Computed values

Task: estimate the HSE result for LaN4Sr2Ta in Pmn21.
Answer: electronic dielectric constant 4.97, refractive index n 2.23, birefringence 0.114, below-bandgap Fresnel reflectance 0.145 and electronic polarisability 21.2 Å³ per formula unit

Q: What does r2SCAN and r2SCAN+rVV10 give for CdTe2Zn in Cm?
A: The electronic dielectric constant is 7.52, the ε_ion is 2.71, the refractive index n is 2.74, the birefringence is 0.030, the below-bandgap Fresnel reflectance is 0.217 and the electronic polarisability is 20.4 Å³ per formula unit.